Computed values

LaNiGe (No. 62) / r2SCAN / incompressibility 77 GPa
Cu2FeCrO4 (R-3m) / r²SCAN+U / incompressibility 169 GPa
SrCaZn2Ga2 (No. 164), non-spin-polarized / r2SCAN / incompressibility 49 GPa
Ca2HgTeO6 (No. 2) / r2SCAN / incompressibility 82 GPa
PbMnO3 (No. 194) / PBE / incompressibility 127 GPa
YNiGa3Ge (No. 107) / r2SCAN / incompressibility 93 GPa
RbLiCl2 (No. 63) / r2SCAN / incompressibility 20 GPa
FeNbO4 (No. 113) / r²SCAN+U / incompressibility 213 GPa
Sc3CrC4 (No. 71) / r2SCAN / incompressibility 171 GPa
NiZnSb (No. 129), non-spin-polarized / r2SCAN / incompressibility 103 GPa
Co2O3 (R-3c) / r2SCAN / incompressibility 282 GPa
monoclinic LiYO2 / r2SCAN / incompressibility 112 GPa
α-LiNH2 (No. 82) / r2SCAN / incompressibility 29 GPa
FeSi-type AuBe / PBE / incompressibility 150 GPa
SrLuCuS3 (Cmcm) / r2SCAN / incompressibility 63 GPa
PrFe2Si2 (No. 139) / r2SCAN / incompressibility 117 GPa
NaTl3V2O6F2 (P-3m1) / r²SCAN+rVV10 / incompressibility 40 GPa
Ba2ZnF6 (No. 139) / r²SCAN+rVV10 / incompressibility 72 GPa
BaCeO3 (R-3) / r2SCAN / incompressibility 88 GPa
BaTaO2F3 (No. 4) / r²SCAN+rVV10 / incompressibility 55 GPa
TiNi3Au2 (No. 160) / r2SCAN / incompressibility 184 GPa
Li3EuBe2Ge2 (R-3m) / r²SCAN+rVV10 / incompressibility 47 GPa
GdWB4 (No. 191) / r2SCAN / incompressibility 237 GPa
Yb3Ga4Al5 (P4/mmm) / r2SCAN / incompressibility 72 GPa